Ca2ZnGe (space group Fmmm)
functional: WC
density of states within about 0.4 eV of the Fermi level: 0.448 states/eV per atom

AlC2Ta3 MAX phase, biaxially strained by -0.75% in the (0001) plane
functional: DFT (PBE)
density of states within about 0.4 eV of the Fermi level: 0.184 states/eV per atom
energy relative to the unstrained cell: 2.337 meV/atom
mean in-plane stress, positive in tension: -3.805 GPa

AuCo2Cu3Sn6 (space group P312)
functional: DFT (PBE)
density of states within about 0.4 eV of the Fermi level: 0.508 states/eV per atom

Mo2Re2S5Se3 (space group Pm)
functional: DFT-LDA
density of states within about 0.4 eV of the Fermi level: 0.423 states/eV per atom

PtS7Sn3Zr (space group I4mm)
functional: DFT (PBE)
density of states within about 0.4 eV of the Fermi level: 0.226 states/eV per atom

NbSe8W3 (space group Imm2), biaxially strained by -1% in the (010) plane
functional: PBE+D3(BJ)
remark: doubtful
density of states within about 0.4 eV of the Fermi level: 0.273 states/eV per atom

GeNiPt (space group Pmn21)
functional: DFT (PBE)
density of states within about 0.4 eV of the Fermi level: 0.255 states/eV per atom

ordered Mo0.75W0.25Si2 (space group Immm), biaxially strained by +1.5% in the (010) plane, cell otherwise fixed
functional: r2SCAN meta-GGA
density of states within about 0.4 eV of the Fermi level: 0.094 states/eV per atom
energy relative to the unstrained cell: 9.559 meV/atom
mean in-plane stress, positive in tension: 7.558 GPa

TiIrO4 (space group Pmmm), +2% uniaxial strain along [010]
functional: DFT (PBE)
density of states within about 0.4 eV of the Fermi level: 0.292 states/eV per atom
energy relative to the unstrained cell: 5.265 meV/atom
uniaxial stress, positive in tension: 7.841 GPa

NbO8Ta2Ti (space group Immm)
functional: optB88-vdW
density of states within about 0.4 eV of the Fermi level: 0.563 states/eV per atom

NbO8TiW2 (space group P2/m), biaxially strained by +3% in the (010) plane
functional: DFT (PBEsol)
density of states within about 0.4 eV of the Fermi level: 0.461 states/eV per atom
energy relative to the unstrained cell: 28.39 meV/atom
mean in-plane stress, positive in tension: 13.62 GPa

B4Fe7Ni (space group Amm2)
functional: DFT (PBEsol)
density of states within about 0.4 eV of the Fermi level: 0.784 states/eV per atom
spin polarisation near the Fermi level: -19.26 %
largest spin moment on one atom: 2.054 μB

IrO8Ru3 (space group Cmmm), biaxially strained by +1% in the (010) plane
functional: r2SCAN meta-GGA
density of states within about 0.4 eV of the Fermi level: 0.495 states/eV per atom
energy relative to the unstrained cell: 4.190 meV/atom
mean in-plane stress, positive in tension: 6.678 GPa

ordered RuSn0.5Si0.5 (space group P-6m2), with the lattice vectors of Fe2SnSi
functional: DFT-LDA
density of states within about 0.4 eV of the Fermi level: 1.069 states/eV per atom

C3Ta2Zr (space group C2/c)
functional: DFT-LDA
density of states within about 0.4 eV of the Fermi level: 0.280 states/eV per atom
energy relative to the Immm order: -0.545 meV/atom

TiVO4 (space group Pmmm), -1% biaxial strain in the (001) plane
functional: DFT (PBE)
density of states within about 0.4 eV of the Fermi level: 0.380 states/eV per atom
spin polarisation near the Fermi level: 90.14 %
largest spin moment on one atom: 1.033 μB
energy relative to the unstrained cell: 3.993 meV/atom
mean in-plane stress, positive in tension: -5.939 GPa

N7Nb2Ta2V3 (space group C2/m), biaxially strained by -1.2% in the (001) plane
functional: r2SCAN meta-GGA
density of states within about 0.4 eV of the Fermi level: 0.511 states/eV per atom
energy relative to the unstrained cell: 3.851 meV/atom
mean in-plane stress, positive in tension: -5.108 GPa

CoNi4Si10 (space group C2/m), uniaxially strained by +3% along [010]
functional: DFT (PBE)
density of states within about 0.4 eV of the Fermi level: 0.243 states/eV per atom
energy relative to the unstrained cell: 6.055 meV/atom
uniaxial stress, positive in tension: 4.547 GPa

C7Mo6W (space group P-6m2)
functional: rev-vdW-DF2
density of states within about 0.4 eV of the Fermi level: 0.217 states/eV per atom

Al2C4TaTi5 (space group P3m1)
functional: revTPSS
density of states within about 0.4 eV of the Fermi level: 0.326 states/eV per atom

La2Ni8InGa (space group P-6m2)
functional: r2SCAN meta-GGA
remark: doubtful: the average over energy may be far from the value at the Fermi level itself, and can even change the other way
density of states within about 0.4 eV of the Fermi level: 0.695 states/eV per atom

FeLa4Mn3Si4 (space group Pmm2), biaxially strained by -1.5% in the (001) plane
functional: DFT (PBEsol)
density of states within about 0.4 eV of the Fermi level: 0.838 states/eV per atom
spin polarisation near the Fermi level: -34.22 %
largest spin moment on one atom: 1.867 μB
energy relative to the unstrained cell: 2.625 meV/atom
mean in-plane stress, positive in tension: -1.681 GPa

Al2C4Hf3Ti3 (space group P-3m1), with the lattice vectors of Ti3Nb3Al2C4
functional: rev-vdW-DF2
density of states within about 0.4 eV of the Fermi level: 0.280 states/eV per atom

NiPd (space group P4mm)
functional: RPBE
density of states within about 0.4 eV of the Fermi level: 1.402 states/eV per atom
spin polarisation near the Fermi level: -57.13 %
largest spin moment on one atom: 0.840 μB

NbS2Se2W (space group P3m1)
functional: GFN1-xTB (tight binding)
density of states within about 0.4 eV of the Fermi level: 0.563 states/eV per atom

C2SiTi3 (space group P63/mmc)
functional: SCAN
density of states within about 0.4 eV of the Fermi level: 0.302 states/eV per atom

ScInBN3 (space group P-3m1)
functional: DFT (PBE)
remark: doubtful
density of states within about 0.4 eV of the Fermi level: 0.197 states/eV per atom

CoIr2Ni5Si8 (space group Pm), uniaxially strained by -1% along [010]
functional: DFT (PBE)
density of states within about 0.4 eV of the Fermi level: 0.327 states/eV per atom
energy relative to the unstrained cell: 0.155 meV/atom
uniaxial stress, positive in tension: -0.646 GPa

HfSn3Te8 (space group R-3m)
functional: r2SCAN meta-GGA
density of states within about 0.4 eV of the Fermi level: 0.564 states/eV per atom

RuCo2Ni2Si10 (space group I4mm), -1.5% biaxial strain in the (001) plane
functional: PW91
density of states within about 0.4 eV of the Fermi level: 0.284 states/eV per atom

LaRh6Sn4Y (space group P6/mmm)
functional: r2SCAN meta-GGA
remark: doubtful
density of states within about 0.4 eV of the Fermi level: 0.336 states/eV per atom

GaLi2Mn3O8 (space group R-3m), P = 16 GPa
functional: LAK
density of states within about 0.4 eV of the Fermi level: 0.176 states/eV per atom
spin polarisation near the Fermi level: -90.81 %
largest spin moment on one atom: 2.565 μB